* SrCeBr6 (C2/m): r2SCAN+rVV10 hole mass (along b) 2.6 m_e, hole mass (normal to the ab plane) 2.9 m_e, hole mass (along a) 8.5 m_e
* C8H12O8Si (P-421c): r2SCAN+rVV10 electron mass (in the ab plane) 3.3 m_e, electron mass (along c) 1.9 m_e
* Na5Ti2Si2O9(PO4) (P-1): r2SCAN meta-GGA elastic constant (C45) -0.8 GPa, elastic constant (C46) -1.0 GPa, elastic constant (C56) 2.4 GPa
* Tl2CdF4 (I4/mmm): r2SCAN shifted to the HSE06 gap onset of direct absorption at 1 per μm 4.86 eV, calculated onset above band gap 0.08 eV, onset of direct absorption at 10 per μm 5.17 eV, direct absorption at 589 nm 0.00 per μm, efficiency of an ideal solar cell 0.5 μm thick by direct absorption 0.0 %
* Zn4Ni15Sb (P4/mmm): r2SCAN meta-GGA volume 11 Å³ per atom
* Y2BeAlBO7 (P21): r2SCAN meta-GGA volume 10 Å³ per atom
* VSbO2 (C2/m): r2SCAN+U quadrupole coupling size (Sb) 497 MHz, highest NQR line (Sb) 149 MHz, field gradient Vzz (O) 3.54 ×10²¹ V/m², field gradient's asymmetry (O) 0.20, quadrupole coupling size (O) 2.19 MHz, highest NQR line (O) 0.651 MHz
* Cr4InAgS8 (F-43m): r2SCAN meta-GGA band centre from the valence band top (filled shells, Cr 3d) -2.04 eV, electrons per atom (filled shells, S 3p) 4.7, band centre from the valence band top (filled shells, S 3p) -3.01 eV
* AlPdCa2 (R3m): r2SCAN+rVV10 absorption of a small sphere in water (400 to 700 nm) 61 μm²/μm³, absorption of a small sphere in water (700 to 1350 nm) 7.3 μm²/μm³
* RuCrNbTa (P4mm): r2SCAN meta-GGA nearest neighbours (Nb–Cr) 2.66 Å, nearest neighbours (Ta–Cr) 2.67 Å, nearest neighbours (Ta–Ru) 2.73 Å
* Al2Si2O7 (C2/m): r2SCAN meta-GGA elastic constant (C46) -21.4 GPa
* HgKPS4 (P21/m): r2SCAN+rVV10 electron mass (along b) 0.48 m_e, electron mass (along a) 1.8 m_e, electron mass (normal to the ab plane) 10 m_e
* C28H20CoN8O12 (C2): r2SCAN+rVV10 formation energy -0.2 eV per atom
* Hf6MoPd (I4/mmm): r2SCAN meta-GGA volume 20 Å³ per atom
* Ca6SiBi2 (P-62m): r2SCAN+rVV10 states at Fermi level with spin-orbit coupling 0.56 per eV per atom
* Sc2YCaSe4 (P2/m): r2SCAN meta-GGA elastic constant (C11) 135 GPa, elastic constant (C12) 40.2 GPa, elastic constant (C13) 55.9 GPa, elastic constant (C22) 132 GPa, elastic constant (C23) 58.8 GPa, elastic constant (C33) 115 GPa
* GaMgCaBa (F-43m): r2SCAN meta-GGA states at the Fermi level per eV per atom of its element (Ba 5d) 0.75, states at the Fermi level per eV per atom of its element (Ca 3d) 0.57, states at the Fermi level per eV per atom of its element (Ga 4s) 0.035, states at the Fermi level per eV per atom of its element (Ga 4p) 1.26
* Na2LaYF8 (I-4m2): r2SCAN meta-GGA formation energy -4.0 eV per atom
* Sn2PdCa (P21/m): r2SCAN meta-GGA mean Bader charge (Ca) 1.43 e, mean Bader charge (Pd) -1.05 e, mean Bader charge (Sn) -0.19 e
* Y6ZnS4 (Cmcm): r2SCAN meta-GGA states at the Fermi level 0.56 per eV per atom
* ZnCa2AsN (P21/m): r2SCAN meta-GGA hole mass (along b) 0.11 m_e, hole mass (along c) 1.1 m_e, hole mass (normal to the bc plane) 1.6 m_e
* ZrMgBa2Se5 (Cmc21): r2SCAN+rVV10 mean Bader basin volume (Ba) 26.8 Å³, mean Bader basin volume (Mg) 6.6 Å³, mean Bader basin volume (Zr) 14.1 Å³, mean Bader basin volume (Se) 36.3 Å³
* BiAgCs2F6 (Fm-3m): r2SCAN meta-GGA calculated least direct gap 3.95 eV, calculated band gap with spin-orbit coupling 2.73 eV
* PtNi2Ti (Cmcm): r2SCAN meta-GGA states at the Fermi level per eV per atom of its element (Ti 3d) 0.15, states at the Fermi level per eV per atom of its element (Ni 3d) 0.24, states at the Fermi level per eV per atom of its element (Pt 5d) 0.094